Computed values

GGA-PBEsol run on hexagonal YMgB4 [P6/mmm, No. 191], 2 + 2 superlattice finished: formation energy = -0.3 eV per atom
r²SCAN+D4 run on triclinic Te2O3F2 [P-1, No. 2], +1% biaxial strain in the (001) plane finished: volume = 15 Å³ per atom
r²SCAN+rVV10 run on antiperovskite Co4N finished: volume = 10 Å³ per atom
LAK run on VPdGa [P-62m] finished: density of states within about 0.2 eV of the Fermi level = 0.667 states/eV per atom, spin polarisation near the Fermi level = 55.33 %, largest spin moment on one atom = 1.741 μB